We ran PBEsol's harmonic phonons on RaTe3 (P-42_1m, no. 113) and found that its zero-point shift of the gap at a fixed lattice is -47 meV and its shift of the gap at 300 K at a fixed lattice is -168 meV.